[HSE06 on r²SCAN geometries] amorphous InGaZnO₄ quenched at 3 K/ps, Ga atom (bonded to 4 O; 3.49 Å from the defect) at an O vacancy (charge +2; the missing O was bonded to 3 In; nearest metals In at 2.2 Å, In at 2.3 Å, In at 2.4 Å, Zn at 2.8 Å and Ga at 3.4 Å) (remark: such values missed their lab check; a learned potential made the glass; includes a lasting rearrangement of the glass; the sign means little, as η is near 1): nuclear quadrupole coupling constant C_Q of ⁷¹Ga = -11.5 MHz